First-principles data

| Crystal | Symmetry | System | Functional | Remark | Result |
|---|---|---|---|---|---|
| Mo(110) (clean surface) | - | surface Mo atom (bonded to 10 Mo, and to 2 C and N of the adsorbate; 0.1 Å below the adsorbate-free surface's top heavy atom) beside intact adsorbed benzotriazole, 0.89 nm⁻² coverage | PBEsol ΔSCF on r2SCAN+rVV10 geometries | its lab check passed, but had no case like this | Fermi-referenced Mo 3d5/2 XPS binding energy calibrated to a single measured peak 227.74 eV; ΔEB(Mo 3d5/2) relative to the substrate line -0.16 eV |
| cristobalite-like germanium diselenide | #122 | substitutional W impurity at the Ge site, at the chemical-potential limit giving the lowest formation energy, Δμ(W) = -1.83 eV, Δμ(Ge) = -0.9 eV (elemental references) | r2SCAN+rVV10 with HSE06 band edges | not checked against measurements | formation energy with the Fermi level at midgap 2.23 eV |
| disordered RuO2 layer on Ru(0001), with 3.8 OH per nm² (a model of ruthenium's native oxide) | - | reaction O-H* + Ru(tmm)(CO)3 → O-Ru(CO)3(tmm·H)* (Ru(tmm)(CO)3 = tricarbonyl(trimethylenemethane)ruthenium) at a full inhibitor layer of (dimethylamino)trimethylsilane (bound by SiMe3(NMe2) + H* → SiC3H9* + C2H7N; 2.5 per nm²), A = 1.57 nm² per cell | optB88-vdW//r2SCAN+rVV10 | not checked against measurements; a surface atom is drawn up, over an unknown barrier; its electronic state is in doubt; one patch of a glass that a learned potential made | ΔEr for forming the adsorbed products from the non-interacting reactants 0.58 eV |
| In3AlAs4 | P-43m | Cr on In's site, an ordered alloy | DD-RSH-CAM | this method missed its lab check on levels | ZPL position for electron capture by a center of charge 0 0.88 eV |
| the gas-phase dissociative ionization e⁻ + NiO2 → NiO⁺ + O + 2 e⁻ | - | - | r2SCAN-D4//ωB97X-D3(BJ) | not checked against measurements; a ground state's spin is unsure | thermochemical reaction threshold ΔE(0 K) 12.47 eV |
| silicon-I | - | Os in an interstitial position, charge +1, spin 1/2, about D2d symmetry, nucleus: Os with 10 Si at 2.45 to 2.75 Å, part of the defect and with the most spin | HSE | transition-metal guests' couplings missed their lab check; sensitive to the k-mesh; much of the isotropic part may be the PAW potential's error; the PAW potential made test molecules' isotropic parts too large; the orbital term is left out, and may be large; the isotropic part lacks core polarization; in a test radical the isotropic part was over 25% off the all-electron value | ¹⁸⁹Os isotropic hyperfine coupling constant -154 MHz |
| low-density a-InGaZnO4 model with ρ = 5.53 g·cm⁻³ | - | Zn atom (bonded to 4 O; 2.87 Å from the defect) at interstitial H (charge +1; as a hydroxyl; nearest metals Ga at 2.4 Å, In at 2.7 Å, Ga at 2.8 Å, Zn at 2.9 Å and In at 3.5 Å) | HSE06 on r2SCAN geometries | such values missed their lab check; a learned potential made the glass | zinc-67 quadrupolar coupling C_Q 26.6 MHz |
| wurtzite-structure (B4) CoO(0001) with 5.7 bridging OH per nm², standing in for the native oxide of cobalt | - | reaction O-H* + Ru(EtCp)2 → O-Ru(EtCp)* + EtCpH (Ru(EtCp)2 = bis(ethylcyclopentadienyl)ruthenium) at a full inhibitor layer of acetylacetone (enol) (bound by Hacac + OH* → C5H7O2* + H2O; 2.8 per nm²), less one molecule per cell,, A = 1.40 nm² per cell | rev-vdW-DF2//r2SCAN+rVV10 | not checked against measurements; an unconfirmed saddle; other bonds change too; this method nearly closes the oxide's gap | ETS relative to the separated reactants 2.09 eV; energy barrier with respect to the adsorbed state 2.79 eV; ΔE‡ shift of the TS level by the inhibitor (inhibited − uninhibited, best site on each) 1.05 eV |
| La-doped polar orthorhombic ZrO2 (Pca2₁) with La on 6.25% of cation sites and charge-compensating vacancies on 1.56% of O sites | - | (001) layer strained biaxially by -1%, random alloy modelled by a single Zr30La2O63 SQS, no domain walls, long axis as 1 and polarization direction as 3, fluorite taken as the nonpolar reference | r²SCAN | not checked against measurements | C11 359 GPa; C22 356 GPa; C33 370 GPa; C23 129 GPa; C13 114 GPa; C12 148 GPa |
| amorphous multicomponent oxide with In, Ga and Zn cations in a mole ratio of 2:1:3 | - | O atom (neighbours Ga at 1.79 Å (which has 4 O), In at 2.13 Å (5 O), In at 2.17 Å (4 O); 2.68 Å from the defect) at an O vacancy (charge 0; the missing O was bonded to 1 In, 2 Ga and 1 Zn; nearest metals Ga at 1.5 Å, In at 1.9 Å, Zn at 2.0 Å, Ga at 2.4 Å and In at 3.2 Å) | HSE06 ΔSCF on r2SCAN geometries | not checked against measurements; a learned potential made the glass | ΔEB(O 1s) with respect to the pristine-film O average -0.35 eV |
| reaction of [Cr(NH3)(H2O)5]³⁺ with NH3 in water to yield [Cr(NH3)2(H2O)4]³⁺ and H2O | - | - | r2SCAN-D4/SMD//B3LYP-D4 with no outer waters | the same calculation in ωB97M-V/SMD missed its lab check; the method's mean absolute error on like measurements is 8.8 log units | log₁₀ K_bind (25 °C) 7.3 |
| elementary step SiH2CH3* + * → CH3* + SiH2* on Ru(0001) | - | - | harmonic transition-state theory on RPBE//rev-vdW-DF2 | the barrier may be far too high, as the path may not begin at the reactant's lowest pose | log10 of the reverse rate constant in s⁻¹ at 300 °C, per site at unit coverages 7.6 |
| (111)-oriented TiN with O on every N site of the next growth layer and H attached to one of every three such O atoms | - | N atom (in N2, which has no bond to the surface; bonded to N; accepting an H bond from O; one of 2 alike) of reacted N2O (split into N2 (with no bond to the surface) and O (on Ti)), 1.08 nm⁻² coverage | PBEsol ΔSCF on r2SCAN+rVV10 geometries | its lab check passed, but had no case like this; an idealized termination; other products may be lower; a charge-transfer final state, so the main line may lie higher | Fermi-referenced N 1s XPS binding energy calibrated to a single measured peak 400.64 eV; ΔEB(N 1s) relative to the substrate line 3.20 eV |
| an intermediate of the gas-phase ligand exchange TaF5 + AlH3 → TaHF4 + AlH2F | - | singlet, with both the old and the new bonds | ωB97X-D3(BJ) | - | entropy relative to the separated reactants at 298 K and 1 bar -143.1 J/(mol K); Ta···Al separation in the additional bonding contact between the reactants 2.96 Å; Ta-Al Mayer bond order (extra bond between the reactants) 0.18; Hirshfeld charge of the first reactant fragment -0.03 e |
| isolated system of one neutral iodine atom and one neutral barium atom | - | state: lowest found, energy reference: free atoms | scalar-relativistic r2SCAN | not checked against measurements | interatomic potential at 2.4 Å -0.920 eV; interatomic potential at 2.6 Å -2.775 eV |
| a-SiO2 slab with 4.1 surface OH per nm² | - | reaction O-H* + Ru(EtCp)(dmpd) → O-Ru(EtCp)* + Hdmpd (Ru(EtCp)(dmpd) = (2,4-dimethylpentadienyl)(ethylcyclopentadienyl)ruthenium) at a full inhibitor layer of (dimethylamino)trimethylsilane (bound by SiMe3(NMe2) + H* → SiC3H9* + C2H7N; 2.8 per nm²), less one molecule per cell,, 1.45 nm² surface unit cell, gas-phase pressure of 10 Pa | transition-state theory on r2SCAN+rVV10 | not checked against measurements; one patch of a glass that a learned potential made; the slab has a lower form; with estimated vibrations | Arrhenius activation energy for desorption of the gaseous product at 250 °C 1.24 eV; log10 of the prefactor of desorption of the gaseous product in s⁻¹ at 250 °C 19.6; log10 of the rate coefficient for desorption of the gaseous product in s⁻¹ at 250 °C 7.7 |